Calculated properties

| compound | space group | system | functional | nearest-neighbor Si-Mo distance (charge state 0) [Å] | off-center distance of the Si dopant, charge state 0 [Å] | nearest-neighbor Si-Mo distance (charge state -1) [Å] | off-center distance of the Si dopant, charge state -1 [Å] |
|---|---|---|---|---|---|---|---|
| molybdenite (molybdenum disulphide) | P63/mmc | Si_S | r2SCAN+rVV10 | 2.46 | 0.19 | 2.46 | 0.10 |